Simulation summary

Formula & Symmetry & Case & Method & Remark & Result \\
\hline
GaTlSSe & P6$_{3}$mc & - & rVV10 & - & VRH shear modulus G 13.44 GPa; Young's modulus (Voigt–Reuss–Hill average) 34.88 GPa; C11 60.62 GPa; C12 19.79 GPa; C13 15.80 GPa; C33 40.19 GPa \\
Au2CuSn & R3m & -1% biaxial strain in the (10-10) plane & SevenNet-0 (machine-learned potential) & - & total energy per atom referenced to zero strain 0.292 meV per atom; mean biaxial stress (tension positive) -0.226 GPa \\
Li$_{3}$Cs$_{2}$I$_{5}$ & C2/m & at 2 GPa & N12-SX & - & calculated band gap 4.81 eV \\
GaAlNAs & Cc & - & evGW0@r2SCAN & - & calculated direct band gap 2.169 eV \\
TaSi & P-6m2 & - & DFT (r2SCAN) & - & formation enthalpy -0.25 eV per atom \\
SrAg2S2 & P-3m1 & - & HISS+SOC & - & calculated direct band gap 2.320 eV; orientationally averaged effective hole mass (harmonic average) 0.533 mₑ; VRH shear modulus G 28.68 GPa; Young's modulus (Voigt–Reuss–Hill average) 74.19 GPa; C11 101.4 GPa; C12 40.47 GPa \\
Sc2O2S & P-3m1 & +1.5% biaxial strain in the (0001) plane & sX-LDA & - & calculated band gap 3.02 eV \\
Cd$_{3}$Be$_{3}$SeTe$_{5}$ & P3m1 & - & PET-MAD-S 1.6 (machine-learned potential) & - & C44 16.85 GPa; isotropic Poisson ratio (VRH) 0.321; longitudinal wave speed c$_{L}$ in a polycrystal 3.609 km/s; polycrystalline transverse sound velocity 1.853 km/s; Θ$_{D}$ (elastic) 204.0 K \\
TiHfS$_{3}$Se & Cm & - & HSE06+D3(BJ) & - & formation enthalpy -1.65 eV per atom \\
Ga$_{3}$MgSr & I$\bar{4}$m2 & on the lattice of SrMgAl3 & DFT (PBEsol) & - & density of states N(E) averaged over approximately E$_{F}$ ± 0.2 eV 0.274 states/eV per atom \\
CdIr$_{7}$ & Fm$\bar{3}$m & - & SOGGA & - & volume 14.4 Å^3/atom \\
Al$_{3}$Ga$_{4}$As$_{3}$Sb$_{4}$ & R3m & - & DFT (PBEsol) & without LO-TO splitting & highest-frequency Γ mode without LO–TO splitting 356 cm-1 \\